Formula	Space group	Theory	Average distance between Zr and its 15 nearest neighbours [Å]
ZrV3Co2	Fmm2	r2SCAN meta-GGA	2.892
HfZrMn3Ge4	Fmm2	GGA-PBEsol	2.976
Co2 V1 Zr3	Fmm2	r2SCAN meta-GGA	3.060